Computed values

Formula & System & Functional & Remark & Minimum removal energy over the sites sampled, any ligands coming from the surface [eV] \\
\hline
GaAs(110) + 4.4 H/nm² (adsorbed on the bare surface) & removal of one surface atom as GaH3(g), 1.35 nm² surface cell & RPBE//r2SCAN+rVV10 & not checked against measurements; an upper bound & 2.95 \\
InP(110) + 20.4 F/nm² (adsorbed on the bare surface) & removal of one surface atom as InF(g), 1.47 nm² surface cell & rev-vdW-DF2//r2SCAN+rVV10 & not checked against measurements; a rebuilt layer, which a real surface needn't reach; an upper bound & 3.45 \\